DFT-PBEsol predicts that trigonal In2Ga3YN6 [P3m1, #156] (+1.5% (0001) biaxial strain, out-of-plane dimension fixed) has a calculated min. direct gap of 0.488 eV.

DFT-PBE predicts that monoclinic scandium niobate (ScNbO4) [P2_1/c, #14] (remark: doubtful: it includes the strain energy of another functional's geometry) has a formation energy per atom of -3.0 eV/atom.

DFT-PBE predicts that rhombohedral TaNb2V2N5 [R3m, #160] (at a pressure of 6 GPa) has an a of 3.024 Å, a cell parameter along the c axis of 37.14 Å, a volumetric mass density of 9.122 g/cm³, an avg. NN distance rNN of 2.125 Å, a distance from tantalum to the closest atom in its first coordination shell of 2.162 Å and a maximum first-shell bond length around tantalum of 2.163 Å.

DFT-PBE predicts that Pd [Fm-3m] has an a of 3.941 Å, a volumetric mass density of 11.55 g/cm³, an avg. NN distance rNN of 2.786 Å, a distance from palladium to the closest atom in its first coordination shell of 2.786 Å and a maximum first-shell bond length around palladium of 2.786 Å. Experimentally, it has a = 3.89 Å (fcc, 298 K) and a density of 12 g/cm³ (cubic, 293 K).

DFT-PBE gives a sheet of InGaS2 (on the lattice of InGaSe2) a calculated band gap Eg of 1.0 eV.

DFT (r2SCAN) gives monoclinic Li6Mn2O7 [C2/m, #12] a maximum local spin moment of 2.820 μB.

DFT-PBE predicts that cubic FeIrMn2 [Fm-3m, #225] (uniaxial strain ε = -1% along [001]) has a volumetric mass density of 11.69 g/cm³, an avg. NN distance rNN of 2.547 Å, a distance from manganese to the closest atom in its first coordination shell of 2.547 Å, a maximum first-shell bond length around manganese of 2.547 Å and a mean lateral strain ε_lat of 0.436 %.

DFT-PBEsol predicts that cubic V2FeSi [Fm-3m, #225] (remark: not the ground state) has an average volume per atom of 12 Å^3/atom.